Calculated properties

crystal, space group, theory, ε1 at 633 nm, Im(ε) at 633 nm
tetragonal SnGa4Pd3Sr2, No. 115, DFT (r2SCAN), -7.2, 15
tetragonal AgPd3Sc4, No. 123, DFT (r2SCAN), -4.9, 5.5
BaPdAuIn2, P4/nmm, DFT (r2SCAN), -13, 14
orthorhombic PtIrLa, No. 74, DFT (r2SCAN), -6.7, 28